Computed values

a-InGaZnO₄ cooled at a rate of 3 × 10¹² K/s, O atom (neighbours Ga at 1.84 Å (which has 4 O), Zn at 2.02 Å (4 O), In at 2.18 Å (5 O), Zn at 2.20 Å (5 O)), defect-free, melt-quenched sample 5, broadened by 1 eV, energy scale aligned to the experimental peak of ZnO / LAK with a full core hole on r2SCAN geometries (remark: not checked against measurements; a learned potential made the glass) / peak cross-section of the O K-edge absorption (1st of 2 peaks): 1.11 Mb / peak cross-section of the O K-edge absorption (2nd of 2 peaks): 0.69 Mb
amorphous indium gallium zinc oxide with an atomic ratio of In:Ga:Zn = 2:1:2, O atom (bonded to 3 In and 1 Zn; 3.79 Å from the defect) at an O vacancy holding one H (charge +1; as H on metal; the missing O was bonded to 2 Ga and 1 Zn; nearest metals Ga at 1.7 Å, Zn at 2.1 Å, Ga at 2.8 Å, Zn at 2.9 Å and In at 3.4 Å) / LAK on r2SCAN geometries (remark: such values missed their lab check; a learned potential made the glass; includes a lasting rearrangement of the glass) / quadrupole coupling C_Q of ¹⁷O: -2.05 MHz
reaction Ru(EtCp)* + H* → Ru* + EtCpH* on Al/Ru-terminated RuAl(110), EtCpH: 1-ethylcyclopentadiene / RPBE//rev-vdW-DF2 (remark: this method puts whole depositions too far uphill) / reaction energy (each species adsorbed separately): 1.72 eV
Mg/W co-substituted Pca2₁ Hf₀.₅Zr₀.₅O₂ (Mg on 6.25% of cation sites, W on 6.25% of cation sites), stress-free, single Hf₁₄Zr₁₄Mg₂W₂O₆₄ special quasirandom structure, lowest-barrier path found without constraints for polarization reversal in 32 formula units / r2SCAN meta-GGA (remark: not checked against measurements) / switching barrier: 29.1 meV per formula unit
4H-SiC in P63mc, interstitial As, 4H polytype, neutral, 1 unpaired electron, 1e20 defects/cm³ / PBEsol (partly with r2SCAN force constants) + T-matrix and Boltzmann transport (remark: the same calculation in r2SCAN missed its lab check; leaves out scattering by the defect's spin or reorientation; from a small supercell, whose images affect the defect strongly; rough, as a distortion around the defect is nearly unstable) / mean phonon-defect scattering rate from the force-constant change alone (2 THz): 0.80 ns⁻¹ / mean phonon-defect scattering rate from the force-constant change alone (3 THz): 5.0 ns⁻¹ / mean phonon-defect scattering rate from the force-constant change alone (4 THz): 48 ns⁻¹ / mean phonon-defect scattering rate from the force-constant change alone (6 THz): 150 ns⁻¹ / mean phonon-defect scattering rate from the force-constant change alone (8 THz): 180 ns⁻¹ / mean phonon-defect scattering rate from the force-constant change alone (12 THz): 110 ns⁻¹
α-GaN, Ca–Mn complex (Ca_Ga–Mn_Ga), net spin moment: 2 μB for charge +1, 3 μB for charge 0 / r2SCAN meta-GGA (remark: such values missed their lab check) / relaxation energy (charge +1, from the geometry of charge 0): 0.58 eV / Huang Rhys factor (charge +1, from the geometry of charge 0): 11 / effective phonon energy (charge +1, along the +1/0 configuration coordinate): 47 meV / relaxation energy (charge 0, from the geometry of charge +1): 0.65 eV / Huang Rhys factor (charge 0, from the geometry of charge +1): 12 / effective phonon energy (charge 0, along the +1/0 configuration coordinate): 48 meV
initially bare β-Si3N4(10-10), then modified (added HF: 0.8 per nm²), recoil ejection of SiF from the surface, SiF with 3 Si-N bonds to the surface given 15.37 eV of translational energy straight out along the normal, its Si starting 1.58 Å under the highest atom, single run in a 1.32 nm² cell at 0 K / r2SCAN molecular dynamics / force pulling the SiF back (at 96.31 fs): 0.28 eV/Å
bilayer of one H-MoTe₂ layer on one polar CuBiP₂S₆ layer, √3×√3 on 1×1 cells, rotated by 30°, the polar layer strained to fit, the polar layer's dipole away from H-MoTe2, which lies on its side without the Cu / rev-vdW-DF2 (remark: not checked against measurements) / valence band offset (H-MoTe2's edge minus the polar layer's): 1.133 eV / valence band edge of H-MoTe2 relative to the vacuum below the polar layer: -4.857 eV / conduction band offset (H-MoTe2's edge minus the polar layer's): 0.247 eV / conduction band edge of H-MoTe2 relative to the vacuum below the polar layer: -3.712 eV
a regular O atom near the interface of SiO2 on 4H-SiC(1-100), 1.2 Å into the amorphous SiO2 from interface 2, total charge +1, reaction: H in a bond of the channel → H on the interface's O / HSE06 + transition-state theory with a kT/h prefactor (remark: one path at one site in one model; the bonds that change differ from those named; not checked against measurements) / log10 of the zero-point-corrected forward rate per second (at 125 °C): 3.7 / log10 of the zero-point-corrected forward rate per second (at 400 °C): 7.7 / log10 of the zero-point-corrected reverse rate per second (at 125 °C): -10.7 / log10 of the zero-point-corrected reverse rate per second (at 400 °C): -0.8
amorphous indium gallium zinc oxide with an atomic ratio of In:Ga:Zn = 1:3:6, Ga atom (with a share of the trapped electrons; neighbours O at 1.86, 1.87 and 1.88 Å; nearest metal Zn at 2.58 Å; 1.71 Å from the defect) at an O vacancy with one H 2.9 Å away (charge -1; as H on metal; the missing O was bonded to 1 Ga and 3 Zn; the metals nearest to the vacant site are Zn at 1.7 Å, Ga at 1.7 Å, Zn at 1.7 Å, Zn at 2.6 Å and Zn at 2.9 Å) / r2SCAN meta-GGA (remark: a learned potential made the glass; metals trap two of the electrons, and in HSE06 such forms are almost never as stable as charge +1) / gain of s electrons in the atom's sphere (relative to the same atom without the defect): 0.08
α-quartz SiO₂ in P3₂21, C–F complex (C_Si–F_O), total spin moment of 1 μB in the 0 charge state and 0 μB in the -1 charge state, with a metastable structure in the -1 charge state / DD-r2SCAN (remark: it has rearranged away from the named sites) / mass-weighted displacement ΔQ between the charge states (0/-1): 2.35 amu^½ Å / largest displacement of an atom between the charge states (0/-1): 0.26 Å
Co in Fm-3m, P trapped at a vacancy, ferromagnetic, P next to 12 Co, including the vacancy's formation, P taken from PH3 with release of H2 / PBEsol on rescaled RPBE geometries (remark: not checked against measurements) / solution energy (without zero-point energy): -1.27 eV / solution energy (with zero-point energy from RPBE): -1.47 eV
interstitial Mo in amorphous Ta₃N₅, total charge 0, sample mean over the set of cells / r2SCAN meta-GGA (remark: a learned potential made the glass; a saddle is unconfirmed) / Bader charge of Mo (at the transition state of migration): 1.29 e / net spin moment (at the transition state of migration): 0.0 μB / distance from Mo to its nearest atom (at the transition state of migration): 1.98 Å / strain energy of the glass (at the transition state of migration): 2.88 eV
amorphous indium gallium zinc oxide with an atomic ratio of In:Ga:Zn = 1:1:2, O atom (bonded to 1 Ga and 3 Zn; 3.10 Å from the defect) at an O vacancy (charge +2; the missing O was bonded to 2 Ga and 1 Zn; nearest metals Zn at 2.6 Å, Ga at 2.9 Å, Ga at 3.0 Å, Zn at 3.1 Å and Zn at 3.2 Å) / HSE06 on r2SCAN geometries (remark: such values missed their lab check; a learned potential made the glass; includes a lasting rearrangement of the glass; the sign means little, as η is near 1) / quadrupole coupling C_Q of ¹⁷O: -3.35 MHz
beta-Ga₂O₃ in C2/m, Gd-on-Ga substitution, oct. Ga site, uncharged, defect conc. 1E20/cm³ / PBEsol (partly with r2SCAN force constants) + T-matrix and Boltzmann transport (remark: the same calculation in r2SCAN missed its lab check) / mean phonon-defect scattering rate from the mass change alone (1.5 THz): 1.1 ns⁻¹ / mean phonon-defect scattering rate from the mass change alone (2 THz): 6.0 ns⁻¹ / mean phonon-defect scattering rate from the mass change alone (3 THz): 54 ns⁻¹ / mean phonon-defect scattering rate from the mass change alone (4 THz): 45 ns⁻¹ / mean phonon-defect scattering rate from the mass change alone (6 THz): 19 ns⁻¹
(0001) face of hexagonal-phase La₂O₃ after hydroxylation, with OH at an areal density of 10.0 nm⁻², O atom (bonded to Mo, and to La of the surface) of intact adsorbed MoO2Cl2, coverage = 0.83/nm2 / r2SCAN ΔSCF on r2SCAN+rVV10 geometries (remark: its lab check passed, but had no case like this; one of several forms of this termination; the surface is metastable, as it has a lower form; partly dissociated, with a bond stretched by over 18%; a bond of the surface opens; a little less sure, as it converged slowly) / core-level O 1s binding energy (from the vacuum level of the adsorbate-free surface, calibrated to one measured line): 534.17 eV
the reaction HCOOH* → HCOO* + H* on Mo(110) precovered with 4.5 N(CH3)2 per nm², 1.12 nm² cell / RPBE//rev-vdW-DF2 (remark: not checked against measurements; the layer rearranges into a higher form than its reference, and a lower one may exist; an adsorbed state may be short-lived) / reaction energy (each species adsorbed separately): -0.85 eV
amorphous indium gallium zinc oxide with an atomic ratio of In:Ga:Zn = 2:3:1, O atom (bonded to 2 In and 1 Ga; to 3 In and 1 Ga without the defect; 3.42 Å from the defect) at interstitial H (charge -1; as a hydroxyl; nearest metals Zn at 2.4 Å, Ga at 2.6 Å, In at 2.7 Å, In at 2.8 Å and Ga at 3.0 Å) / r2SCAN meta-GGA (remark: not checked against measurements; a learned potential made the glass; it may ionize in a larger cell; metals trap two of the electrons, and in HSE06 such forms are almost never as stable as charge +1; without the cell's charged background, about 0.2 eV higher per unit of positive charge; with the core hole its sign may differ) / initial-state O 1s binding-energy shift (relative to its element's mean in the defect-free film): -0.44 eV / initial-state O 1s binding-energy shift (relative to the same atom without the defect): -0.09 eV
orthorhombic IrSi in Pnma, MnP-type, b < a < c, uniaxial tension along [010], all other stress components relaxed / DFT (PBEsol) (remark: not checked against measurements; in r2SCAN an instability sets in before the peak) / engineering tensile strain at the peak stress: 27.5 %
RhAl in Pm-3m, V migration by the vacancy mechanism, on Rh's site, paired with a vacancy of Rh, rich limits set by the pure elements or spontaneous vacancies, ignoring other compounds / optB86b-vdW on r2SCAN geometries (remark: the same calculation in r2SCAN missed its lab check; an upper bound; diffusion in real samples may be far faster) / activation energy of diffusion with equilibrium vacancies (Rh-rich): 5.04 eV / activation energy of diffusion with equilibrium vacancies (Al-rich): 3.31 eV
interstitial Sn atom in organosilicate glass (SiCOH) with CH3:Si = 1:1, charge state 0, averaged over the lowest-energy site in each cell / r2SCAN meta-GGA (remark: not checked against measurements; the glass is a bond-switching model) / solution energy (against bulk Sn): 2.16 eV / solution energy (against a free Sn atom): -0.96 eV
amorphous In-Ga oxide (In:Ga = 1:5), O atom (bonded to 4 Ga at 1.88 to 2.17 Å), defect-free, quenched sample 5 / r2SCAN meta-GGA (remark: such values missed their lab check; a learned potential made the glass) / quadrupole coupling C_Q of ¹⁷O: -2.02 MHz / field-gradient asymmetry η: 0.82
amorphous gallium-zinc oxide (2:1 Ga:Zn), Ga atom (bonded to 4 O; 2.53 Å from the defect) at interstitial H (charge -1; as a hydroxyl; nearest metals Ga at 2.5 Å, Zn at 2.5 Å, Ga at 2.5 Å, Ga at 2.7 Å and Ga at 2.8 Å) / LAK on r2SCAN geometries (remark: such values missed their lab check; a learned potential made the glass; metals trap two of the electrons) / quadrupole coupling C_Q of ⁷¹Ga: 26.8 MHz
amorphous In-Ga-Zn oxide (In:Ga:Zn = 3:2:1), 18 O atoms (those within 4 Å of the defect) at an O vacancy with one H 2.8 Å away (charge -1; as H on metal; the missing O was bonded to 4 In; the metals nearest to the vacant site are In at 1.7 Å, In at 2.0 Å, In at 2.2 Å, In at 2.4 Å and Ga at 3.4 Å) / r2SCAN meta-GGA (remark: not checked against measurements; a learned potential made the glass; it may ionize in a larger cell; metals trap two of the electrons, and in HSE06 such forms are almost never as stable as charge +1; without the cell's charged background, about 0.2 eV higher per unit of positive charge) / mean initial-state O 1s binding-energy shift (relative to the same atoms without the defect): -0.12 eV